Calculated properties

ωB97M-V//ωB97X-D3(BJ) gives the gas-phase dissociation SiMe2(OH)2⁺ → SiMe(OH)2 + CH3⁺ (remark: not checked against measurements) a dissociation energy at 0 K of 4.31 eV.

r²SCAN ΔSCF on HSE06 geometries predicts that a Zn atom (bonded to 5 O at 2.03 to 2.21 Å; 6.7 Å into the amorphous InGaZnO4 from the interface) in a stack of amorphous SiO2 on amorphous InGaZnO4 (model 2) (remark: atoms' shifts narrowly missed their lab check; one small model of the interface) has a core-level Zn 2p binding-energy shift (relative to the mean line inside the amorphous InGaZnO4) of 0.07 eV.

r²SCAN+rVV10//rev-vdW-DF2 predicts that the surface reaction HCN(a) → CN(a) + H(a) on the Si termination of hexagonal MoSi2(10-11) (remark: the same calculation in rev-vdW-DF2 missed its lab check; the surface itself rearranges; no saddle, as the path falls straight to the products) has an energy of the proposed path's top above the adsorbed reactant of 1.33 eV and an energy of the proposed path's top relative to the gas-phase reactant of -0.96 eV.

transition-state theory on optB88-vdW//r²SCAN+rVV10 gives the reaction N-H* + MoCl5 → N-MoCl4* + HCl at a full inhibitor layer of pinacolborane (bound by HBpin + H* → BC6H12O2* + H2; 1.7 per nm²), less one molecule per cell, on amorphous Si3N4 with 4.3 NH2 and 4.3 NH per nm² (1.16 nm² cell, gas at 10 Pa) (remark: not checked against measurements; its edge-sharing tetrahedra may be unusually reactive; one patch of a glass that a learned potential made; the slab has a lower form; with estimated vibrations) a log10 of the net rate per site in s⁻¹, ignoring competing reactions (250 °C) of 4.1, a log10 of the net rate per site in s⁻¹, ignoring competing reactions (400 °C) of 4.1 and a log10 of the net rate per site in s⁻¹, ignoring competing reactions (550 °C) of 3.7.

scalar-relativistic r²SCAN predicts that an isolated Kr⁰–Pb⁰ atom pair (lowest electronic state found, relative to the separated-atom limit) (remark: not checked against measurements) has an interaction energy (0.35 Å apart) of 10078.4 eV, an interaction energy (0.4 Å apart) of 6967.3 eV, an interaction energy (0.45 Å apart) of 4908.9 eV, an interaction energy (0.5 Å apart) of 3501.6 eV, an interaction energy (0.6 Å apart) of 1906.3 eV and an interaction energy (0.7 Å apart) of 1121.6 eV.

HSE06 on r²SCAN geometries predicts that an O atom (bonded to 3 Ga and 1 Zn; 2.67 Å from the defect) at interstitial H (charge +1; as a hydroxyl; nearest metals Ga at 2.5 Å, In at 2.6 Å, Zn at 2.7 Å, Ga at 2.9 Å and Ga at 3.3 Å) in amorphous InGaZnO_x (In/Ga/Zn molar ratio 1/3/2) (remark: such values missed their lab check; a learned potential made the glass) has a quadrupole coupling C_Q of ¹⁷O of -2.51 MHz.

r²SCAN+rVV10 predicts that the reaction Si-C + HCl → Si-Cl + H-C of one molecule with one Si-C bond in organosilicate glass (SiCOH) with CH2 as a quarter of its bridges (modelled as Si32C16O48H32) (at one 1.86 Å bond picked as typical, with the attacked Si bonded to 2 O and 2 C, and the leaving C to 2 H and 2 Si at angles of 107°, 110° and 115° to the bond, with the molecule beside it, before it reacts) (remark: the glass is a bond-switching model) has a Bader charge of the attacked Si of 3.04 e, a Bader charge of the leaving C of -1.44 e, a Bader charge of the molecule's Cl of -0.44 e and a Bader charge of the transferred H of 0.40 e.

ωB97M-V/SMD//B3LYP-D4 with 12 explicit outer waters predicts that the reaction of [Al(H2O)6]³⁺ with CH3O3S⁻ in water to give [Al(CH3O3S)(H2O)5]²⁺ and H2O (ligand, in any protonation state: methanesulfonate) (remark: this method missed its lab check; the method's mean absolute error on like measurements is 1.8 log units) has a log10 of the binding constant at 25 °C of 1.0 and a standard Gibbs energy of reaction at 25 °C of -6.0 kJ/mol.

PBE0-D3(BJ)//ωB97X-D3(BJ) gives the gas-phase dissociative ionization e⁻ + Sn(NEtMe)3 → Sn(NEtMe)2⁺ + NEtMe + 2 e⁻ (remark: not checked against measurements) a thermochemical threshold energy at 0 K of 7.61 eV.

scalar-relativistic CCSD(T) gives an isolated Na⁰–Bi⁰ atom pair (head-on approach along the lowest potential curve found, at the stated c.m. energy) (remark: not checked against measurements; less sure, as one determinant describes the pair poorly) a distance of closest approach (at 300 eV) of 0.799 Å.

PBEsol predicts that polar orthorhombic HfO2 (space group 29) with cation-site Be at 3.12% and compensating O vacancies on 1.56% of the O sublattice (0 GPa, Hf31BeO63 quasirandom supercell, single configuration, single domain, 1-axis on the long axis, 3-axis on the polarization vector as defined from cubic fluorite) (remark: not checked against measurements) has a piezoelectric constant e33 of -1.61 C/m², a piezoelectric constant e31 of -1.51 C/m², a piezoelectric constant e32 of -1.47 C/m², a piezoelectric constant e15 of -0.16 C/m² and a piezoelectric constant e24 of 0.61 C/m².

DD-PBE0 on HSE06 geometries predicts that a pair made of an interstitial fluorine atom and an interstitial fluorine atom in wurtzite GaN [P6_3mc] (-1 charge state, S = 1/2, symmetry close to Cs) has a net spin on all the F atoms of 0.07 electrons, a net spin on all the Ga atoms of -0.01 electrons and a net spin on all the N atoms of 0.93 electrons.

ωB97X-D3(BJ) gives gaseous MoCl3I (name: trichloroiodomolybdenum) a Mo-Cl distance (center to ligand) of 2.220 Å, a Mo-I distance of 2.541 Å, a Cl-Mo-Cl angle of 112 degrees and a Cl-Mo-I angle of 107 degrees.

PBEsol (partly with r²SCAN force constants) + T-matrix and Boltzmann transport predicts that a calcium dopant on a silicon site in 3C-SiC (q = +1, 2S = 3, no scattering by free electrons or holes) (remark: the same calculation in r2SCAN missed its lab check on dopants that give free carriers; the defect's scattering is probably a little low; leaves out scattering by the defect's spin or reorientation; may not be converged in the phonon mesh; from a small supercell, whose images affect the defect strongly) has a threshold defect concentration (lowering the lattice thermal conductivity at 300 K by 10%) of 1.8e+18 cm⁻³ and a threshold defect concentration (lowering the lattice thermal conductivity at 300 K by 50%) of 4.5e+19 cm⁻³.

ωB97M-V//PBE0-D3(BJ) gives the gas-phase reaction Cr(vtms)(CO)5 → Cr(CO)5 + SiMe3(vinyl) (vtms: vinyltrimethylsilane) (remark: this method missed its lab check) a bond dissociation enthalpy at 298 K of 112.3 kJ/mol, a Gibbs energy of reaction at 298 K and 1 bar of 54 kJ/mol, a Gibbs energy of reaction at 500 K and 1 bar of 14 kJ/mol and a Gibbs energy of reaction at 700 K and 1 bar of -26 kJ/mol.

rev-vdW-DF2 predicts that H abstraction from adsorbed cyclopentadiene by the Rh(211) surface to form Cp(ads) and H(ads) (remark: this method missed its lab check) has an activation barrier from the adsorbed reactant of 0.56 eV and an energy of the transition state relative to the gas-phase reactant of -2.22 eV.

rev-vdW-DF2//r²SCAN+rVV10 predicts that the removal of one surface atom as Mo(g) on N/Mo(100) with 1.3 N atoms nm⁻² adsorbed on the originally clean surface (0.79 nm² surface cell) (remark: not checked against measurements; an upper bound; r2SCAN+rVV10's magnetism here may be an artefact) has a removal energy (at the easiest site found, with any ligands taken from the surface) of 7.17 eV.

r²SCAN+rVV10 predicts that the reaction SiH4(g) → SiH3* + H* (dissociative adsorption) at the two atoms of one dimer (bare Si and bare Si) on clean Si0.25Ge0.75(001)-(2×1) strained to Si (−3.0%) (2.36 nm² surface cell) (remark: one random arrangement of the alloy) has a zero-point correction to the activation barrier (from the adsorbed state) of -0.02 eV, a zero-point correction to the transition-state energy (relative to the separated reactants) of 0.02 eV, a zero-point correction to the adsorption energy before reaction of 0.03 eV and a zero-point correction to the reaction energy (from the separated reactants to the product) of 0.06 eV.

PBEsol predicts that rock-salt SrO (stress-free, space group Fm-3m, pseudocubic axes a ≤ b ≤ c) (remark: the same calculation in r2SCAN+rVV10 missed its lab check) has a soft-mode frequency along a of 203 cm-1, a soft-mode frequency along b of 203 cm-1, a soft-mode frequency along c of 203 cm-1, a soft-mode share of the ionic permittivity along a of 1, a soft-mode share of the ionic permittivity along b of 1 and a soft-mode share of the ionic permittivity along c of 1.

harmonic transition-state theory on optB88-vdW//rev-vdW-DF2 predicts that the loss of one H atom from adsorbed CH4 to the Hf/N-terminated HfN(100) surface, leaving CH3* and H* (remark: the same calculation in rev-vdW-DF2 missed its lab check on barriers) has a log10 of the reaction probability per collision from the gas (300 °C) of -10.2.

PBEsol predicts that a single Ru adatom on Cu(111) with Al in a quarter of its top layer (remark: not checked against measurements; functionals disagree on its spin; the added element's arrangement is assumed) has a hopping diffusion barrier in the easiest direction of 0.150 eV.

harmonic transition-state theory on RPBE//rev-vdW-DF2 gives the reaction CCCC* → CCC* + C* on the Si-terminated tetragonal WSi2(112) surface (remark: the surface itself rearranges; the barrier may be too low, as DFT didn't follow the whole path; the barrier may be far too high, as the path may not begin at the reactant's lowest pose) a log10 of the forward rate constant in s⁻¹ (200 °C) of -1.5, a log10 of the forward rate constant in s⁻¹ (300 °C) of 1.2, a log10 of the forward rate constant in s⁻¹ (400 °C) of 3.2 and a log10 of the backward rate constant in s⁻¹ (300 °C, per site at unit coverages) of 1.6.

CCSD(T)//ωB97X-D3(BJ) predicts that the gas-phase dissociative ionization e⁻ + SH(NMe2) → SH + NMe2⁺ + 2 e⁻ (remark: not checked against measurements; a ground state's spin is unsure; the ion is taken intact, though it has a lower isomer) has a thermochemical threshold energy at 0 K of 11.46 eV.

rev-vdW-DF2 predicts that an ordered monolayer of the thiol C8H18S (R-SH → RS* + ½ H2, R = octyl) on bare Pt(111) (remark: not checked against measurements; a small difference, which magnifies errors) has a reaction energy per added molecule (on going from 3.75 to 4.28 per nm², negative if favourable) of -1.5 eV and a reaction energy per added molecule (on going from 4.28 to 5.00 per nm², negative if favourable) of -1.2 eV.

r²SCAN+rVV10//rev-vdW-DF2 predicts that Ru(acac)(CO) on Ru(0001) (acac: acetylacetonate) (remark: the same calculation in rev-vdW-DF2 missed its lab check) has a formation energy (against Ru(s), CH4(g), H2O(g) and H2(g)) of 6.25 eV.

ωB97X-D3(BJ) gives gaseous MoH(CH3O)Cl4 a dipole moment of 2.96 D.

HSE06-D3(BJ)//r²SCAN+rVV10 predicts that SiHCl3 adsorbed on bare Si(100), with buckled dimers (p(2×2)) (1.18 nm² cell) (remark: not checked against measurements) has a molecular adsorption energy (negative if bound) of -0.61 eV.

DD-PBE0 on HSE06 geometries predicts that an oxygen divacancy in hexagonal La2O3 (charge -2, spin 1, on the O site with 6 La at a mean 2.73 Å and the O site with 4 La at a mean 2.39 Å, about Cs symmetry, nucleus: La with 6 O at 2.34 to 2.73 Å, 6.73 Å from the atom with the most spin, mean of 2 alike) has a net spin on the atom (in its Voronoi cell) of 0.010 electrons.

PBEsol + Boltzmann transport with a constant relaxation time gives ZrNiAl-type LaPtSn (r²SCAN geometry) (remark: the same calculation in r2SCAN missed its lab check on Hall coefficients for a constant mean free path; the mean Hall coefficient's sign depends on the scattering that is assumed; so anisotropic that a polycrystal's value can lie far from the mean) an ordinary weak-field Hall coefficient at 295 K (negative if electron-like) (field along a) of -0.197 ×10⁻¹⁰ m³/C, an ordinary weak-field Hall coefficient at 295 K (negative if electron-like) (field along c) of 9.07 ×10⁻¹⁰ m³/C and an ordinary weak-field Hall coefficient at 295 K (negative if electron-like) (averaged over directions) of 2.89 ×10⁻¹⁰ m³/C.

optB88-vdW//rev-vdW-DF2 predicts that CHCHCCCH* → CHCHC* + CHC* on Co/Si-terminated CoSi(100) (remark: not checked against measurements) has a reaction energy (each species adsorbed separately) of 0.63 eV.

r²SCAN+rVV10 gives the reaction Si-F + HF → Si-F + HF of one molecule with one Si-F bond in fluorosilicate glass (SiOF) with 7% F (modelled as Si36F8O68) (at one 1.58 Å bond picked as typical, with the attacked Si bonded to F at 1.58, O at 1.60, O at 1.61 and O at 1.61 Å, and the leaving F to 1 Si, before the molecule comes) (remark: the glass is a bond-switching model) a Bader charge of the attacked Si of 3.28 e and a Bader charge of the leaving F of -0.85 e.

r²SCAN predicts that Si3Ge (P-4m2) with Al on 1.56% of the Ge sites (1.9×10²⁰ cm⁻³) (ordered alloy, periodic array of neutral dopants, at the undoped r2SCAN lattice, no spin-orbit coupling) (remark: not checked against measurements) has a Fermi level below the valence band edge (undoped host with as many holes in jellium) of 0.124 eV.